DFT results

DFT (PBEsol) gives a ruthenium-for-iron substitution (RuFe) (next to 6 Fe and 2 Mn) in MnFe₄Co₂ (Fmm2) (12.5% Ru doping) a D(E) averaged from about 0.4 eV below to about 0.4 eV above EF of 1.111 states/eV per atom, a spin polarization near the Fermi level of -18.38 %, a total magnetization of the cell of 25.88 μ_B and a maximum local spin moment of 2.589 μ_B.
N12-SX gives Ni3Sn-type Ti₃In a D(E) averaged from about 0.4 eV below to about 0.4 eV above EF of 0.690 states/eV per atom.
SOGGA predicts that Pt3PdCoNiSi6 (Pm) has a D(E) averaged from about 0.4 eV below to about 0.4 eV above EF of 0.164 states/eV per atom.
r2SCAN meta-GGA predicts that a neutral As-on-Sb antisite (site 2 of 5) in In6AsSb5 (P4mm) (24-atom cell) has a D(E) averaged from about 0.4 eV below to about 0.4 eV above EF of 0.387 states/eV per atom.
HSE06 hybrid DFT predicts that a neutral vacancy on the oxygen sublattice (VO) (site 1 of 3) in WTi₃O₈ (Immm) (periodic cell with 36 atoms) has a D(E) averaged from about 0.4 eV below to about 0.4 eV above EF of 0.158 states/eV per atom, a spin polarization near the Fermi level of 76.85 %, a total magnetization of the cell of 6 μ_B and a maximum local spin moment of 0.824 μ_B.
MGGAC gives a tungsten-for-niobium substitution (WNb) (site 5 of 7) in HfNb₇C₆Si₂ (P3m1) (3.57% W doping) (remark: doubtful: a reported test of magnetic order or of stability may not show what is said of it) a D(E) averaged from about 0.4 eV below to about 0.4 eV above EF of 0.367 states/eV per atom.
r2SCAN+rVV10+SOC predicts that a neutral Hf-on-V antisite in Hf2V3Co (R-3m) (24-atom cell) has a D(E) averaged from about 0.4 eV below to about 0.4 eV above EF of 0.915 states/eV per atom.
HSE06+D3(BJ) predicts that Ta substituting for V (site 1 of 2) in W2V2S7Se (P1) (1 in 4) has a D(E) averaged from about 0.4 eV below to about 0.4 eV above EF of 0.086 states/eV per atom, a spin polarization near the Fermi level of -60.66 %, a total magnetization of the cell of 3.94 μ_B and a maximum local spin moment of 1.182 μ_B.